When a near-interface Si dangling bond with three C back-bonds at SiO$_{2}$/4H-SiC(11$\bar{2}$0) (0.8 Å into the 4H-SiC from interface 1, total charge 0, reaction: Si-H + HF → Si-F + H2) is calculated with HSE (remark: one path at one site in one model; an end point may not be fully relaxed; not checked against measurements), the forward activation energy is 2.06 eV, the reverse activation energy is 1.46 eV and the reaction energy is 0.61 eV.